Task: estimate the optB88-vdW//rev-vdW-DF2 result for CH3C(C)C(CH2)(CH3)O adsorbed on Ru(0001) (remark: the same calculation in rev-vdW-DF2 missed its lab check).
Answer: formation energy (against CH4(g), H2O(g) and H2(g)) 4.40 eV